First-principles data

We ran r²SCAN+rVV10 on C19H20O in Cmc21, #36 and found that its electron band mass is 15.00 m0.
We ran r2SCAN meta-GGA on EuAg5In in Pnma, #62 and found that its zz component of the Eu electric-field-gradient tensor in its principal axis system is 1.48 ×10²¹ V/m², its electric field gradient asymmetry η at the europium nucleus is 0.11, its absolute value of the nuclear quadrupole coupling constant of europium is 32.3 MHz, its highest zero-field quadrupole resonance frequency of the Eu nuclei is 9.67 MHz, its zz component of the In electric-field-gradient tensor in its principal axis system is -5.32 ×10²¹ V/m² and its electric field gradient asymmetry η at the indium nucleus is 0.52.
We ran r2SCAN meta-GGA on V4NiGaC2 in P-6m2, #187 and found that its G is 114 GPa, its Young's modulus is 290 GPa, its Poisson's ratio ν is 0.27, its theoretical density is 6.57 g/cm³, its bulk modulus is 209 GPa and its AU is 0.02.
When SrMgAsI in R-3m, #166 is calculated with r²SCAN+rVV10 shifted to the HSE06 gap, the n(E ⊥ c) at 589 nm is 2.54 and the index of refraction along c at a wavelength of 589 nm is 2.49.
When P11H3 in Cm is calculated with r²SCAN+rVV10 shifted to the HSE06 gap, the refractive index at 589 nm in a direction 26° from the a axis is 2.83, the index of refraction for b-polarized light (589 nm) is 3.07 and the RI at 589 nm (55° from the c axis) is 3.09.
When copper(I) dicyanamide in Cmcm, #63 is calculated with r²SCAN+rVV10, the me* (DOS) is 0.75 m0, the Nc at 300 K is 1.6e+19 cm⁻³, the ΔE to next CB is 1.40 eV, the hole effective mass mh* is 1.3 m0, the density of states effective mass of holes is 5.8 m0 and the valence band effective density of states Nv at 300 K is 3.5e+20 cm⁻³.
When AgRhSe2 in P63/mmc is calculated with r2SCAN meta-GGA, the energy separation between the two highest valence bands is 0.00 eV.
When C9H12F9OP in R3c, #161 is calculated with HSE06 hybrid DFT, the theoretical minimum direct band gap is 7.46 eV and the theoretical fundamental gap including spin–orbit effects is 7.46 eV.
We ran r²SCAN shifted to the HSE06 gap on Na2Hg(CO3)2 in R-3, #148 and found that its n(E ⊥ c) at 589 nm is 1.82 and its index of refraction along c at a wavelength of 589 nm is 1.63.
When the 119Sn nuclear gamma resonance (NGR) spectrum of Cs3SnCl7 in P4/mbm, #127 is calculated with r²SCAN+rVV10, the δ(Sn) relative to CaSnO3 or SnO2 is 0.65 mm/s, the Mössbauer quadrupole splitting of tin is 0.23 mm/s, the zz component of the Sn electric-field-gradient tensor in its principal axis system is -2.68 ×10²¹ V/m² and the electric field gradient asymmetry η at the tin nucleus is 0.37.
We ran r2SCAN meta-GGA on RbNaInF5 in C2/c and found that its F 2p PDOS per atom integrated over occupied states is 5.7 and its occupied F 2p band center relative to the valence band maximum is -0.84 eV.
When C26H24Cl2N8NiO10S2 in P-1, #2 is calculated with r²SCAN+rVV10, the site-resolved magnetic moment (Ni) is 1.64 μB.
When PdIrTe6 in R-3, #148 is calculated with r²SCAN+rVV10, the theoretical electronic band gap is 0.00 eV.
When Na6Au2Ga in R-3m, #166 is calculated with r2SCAN meta-GGA, the reflectance trough wavelength is 550 nm and the reflectance at the local minimum of the reflection spectrum is 35 %.
When FePt12Zn3 in P4/mmm, #123 is calculated with r2SCAN meta-GGA, the mean atomic volume is 14.7 A^3/atom.
When Sc2HfTi3N6 in C2/m, #12 is calculated with r2SCAN meta-GGA, the partial DOS of Sc 3d states at EF per eV and Sc atom is 0.23, the partial DOS of Hf 5d states at EF per eV and Hf atom is 0.29, the partial DOS of Ti 3d states at EF per eV and Ti atom is 0.92 and the partial DOS of N 2p states at EF per eV and N atom is 0.089.
We ran r2SCAN meta-GGA on YbMgCd2 in Fm-3m, #225 and found that its imaginary part of the dielectric constant due to interband transitions at 0.5 eV is 152, its imaginary part of the dielectric constant due to interband transitions at 0.75 eV is 63, its imaginary part of the dielectric constant due to interband transitions at 1 eV is 41, its imaginary part of the dielectric constant due to interband transitions at 1.25 eV is 26, its imaginary part of the dielectric constant due to interband transitions at 1.5 eV is 16 and its imaginary part of the dielectric constant due to interband transitions at 2 eV is 16.
When Y5O4F7 in Aea2, #41 is calculated with r2SCAN meta-GGA, the mean atomic volume is 13.0 A^3/atom.
We ran HSE06 hybrid DFT on Nb3SiTe6 in Pnma, #62 and found that its theoretical electronic band gap is 0.00 eV.
When HfTi5C6 in C2/m, #12 is calculated with r2SCAN meta-GGA, the unscreened Drude plasma energy is 3.73 eV, the lowest plasmon energy is 11.40 eV, the solar absorptance of an opaque sample is 50 %, the visible light transmission (VLT) through a 10 nm film is 27 %, the width of the hyperbolic frequency range is 0.00 eV and the interband ε2 averaged over 800–2500 nm is 26.
When BaNiPdGa in R3m is calculated with r2SCAN meta-GGA, the Ba 5p PDOS per atom integrated over occupied states is 6.0, the barium 5p band centre (filled states only, Fermi level at zero) is -13.91 eV, the Ni 3d PDOS per atom integrated over occupied states is 9.0, the nickel 3d band centre (filled states only, Fermi level at zero) is -1.49 eV, the Pd 4d PDOS per atom integrated over occupied states is 9.4 and the palladium 4d band centre (filled states only, Fermi level at zero) is -3.40 eV.
When Ca3IrN3 in Cmcm, #63 is calculated with r2SCAN meta-GGA, the average QTAIM atomic volume of Ca is 12.6 Å3, the average QTAIM atomic volume of Ir is 23.8 Å3 and the average QTAIM atomic volume of N is 15.7 Å3.
We ran r2SCAN meta-GGA on BaSrCa2Rh in P4/mmm, #123 and found that its imaginary part of the dielectric constant due to interband transitions at 0.5 eV is 36, its imaginary part of the dielectric constant due to interband transitions at 0.75 eV is 25, its imaginary part of the dielectric constant due to interband transitions at 1 eV is 19, its imaginary part of the dielectric constant due to interband transitions at 1.25 eV is 18, its imaginary part of the dielectric constant due to interband transitions at 1.5 eV is 13 and its imaginary part of the dielectric constant due to interband transitions at 2 eV is 11.
We ran r²SCAN+U on MgCrO3 in Pnma, #62 and found that its hull distance is 118 meV/atom and its theoretical density is 4.45 g/cm³.
When Nb12Pd3In in Pmmm, #47 is calculated with r2SCAN meta-GGA, the In 5p PDOS per atom integrated over occupied states is 2.3 and the indium 5p band centre (filled states only, Fermi level at zero) is -2.89 eV.
When Ca6AuGa5 in Cmmm, #65 is calculated with r2SCAN meta-GGA, the unscreened Drude plasma energy is 5.26 eV, the lowest plasmon energy is 11.36 eV, the Q_LSP (−ε′/ε″) at 633 nm is 0.97, the solar absorptance of an opaque sample is 29 %, the visible light transmission (VLT) through a 10 nm film is 40 % and the width of the hyperbolic frequency range is 0.00 eV.
We ran r2SCAN meta-GGA on Tl3CaCu2F9 in P-3m1, #164 and found that its site-resolved magnetic moment (Cu) is 0.77 μB.
We ran r2SCAN meta-GGA on Ni4AlSi2 in P21/m, #11 and found that its real part of the relative permittivity at 633 nm is -2.1 and its imaginary part of the dielectric function at 633 nm is 14.
We ran r2SCAN meta-GGA on RhZn2 in Fddd and found that its partial DOS of Rh 4d states at EF per eV and Rh atom is 0.54 and its partial DOS of Zn 3d states at EF per eV and Zn atom is 0.013.
We ran r2SCAN meta-GGA on Zn2PdF8 in C2/m, #12 and found that its Pd–F nearest-neighbor distance is 1.92 Å and its Zn–F nearest-neighbor distance is 1.95 Å.
When C26H22CuN8O12 in P-1 is calculated with r²SCAN + SOC, the orbital moment of Cu with magnetisation in the [1 −0.40 0.05] direction is 0.022 μB and the orbital moment of Cu with magnetisation in the [−0.05 1 0.71] direction is 0.022 μB.
We ran r²SCAN+U on PbFeCr2F8 in P-1 and found that its site-resolved magnetic moment (Fe) is -3.48 μB and its site-resolved magnetic moment (Cr) is 3.05 μB.